First-principles data

formula & space group & case & functional & N(E) within ~0.4 eV of E$_{F}$ [states/eV per atom] \\
\hline
Ti$_{6}$Pt$_{7}$Al$_{16}$ & Fm$\bar{3}$m & Pb$_{Al}$ (13-fold site), 1 in 16 & optB88-vdW & 0.367 \\